DFT results

| Compound | Symmetry | Theory | Remark | Energy relative to the composition-weighted average of Pd2B and Ni2B in their Pnnm forms [meV atom⁻¹] |
|---|---|---|---|---|
| Pd7NiB4 | Cm, No. 8 | BEEF-vdW | doubtful: the cell and its end members may not have kept one structure | 32.29 |
| Ni3PdB2 | Pm | RPA@r2SCAN | doubtful: the cell and its end members may not have kept one structure | 46.79 |